| Crystal | Symmetry | System | Method | Remark | Result |
|---|---|---|---|---|---|
| orthorhombic cadmium metatitanate | Pnma | under uniaxial strain of -1.6% in the [001] direction | GGA-PBEsol | - | lowest photon energy hν with α ≥ 10 μm⁻¹ 2.610 eV; spectral reflectance at 589 nm 26.52 %; optical constant n at 589 nm 3.123; Im(ñ) at 589 nm 0.000; optical constant n at 193 nm 2.022; Im(ñ) at 193 nm 1.227 |
| tetragonal BiGaCo2Nb2 | I-42d | - | GGA-PBEsol | doubtful: two programs disagree under PBEsol | electron band mass 0.44 mₑ |